Crystal & Case & Method & Remark & O 1s XPS binding energy shift (initial-state approximation) referenced to the mean of all O sites in the defect-free film [eV] & Defect-induced initial-state shift in the O 1s binding energy of the same atom [eV] \\
\hline
amorphous InGaZnO$_{4}$ cooled from the melt at 270 K/ps & O atom (bonded to 2 In and 2 Ga; 3.61 Å from the defect) at an O vacancy holding one H (charge +1; as H on metal; the missing O was bonded to 1 In and 2 Zn; nearest metals Zn at 1.8 Å, In at 2.2 Å, Zn at 2.3 Å, In at 2.8 Å and Ga at 3.1 Å) & r2SCAN meta-GGA & not checked against measurements; a learned potential made the glass; includes a lasting rearrangement of the glass; without the cell's charged background, about 0.2 eV higher per unit of positive charge; with the core hole its sign may differ & 0.20 & -0.36 \\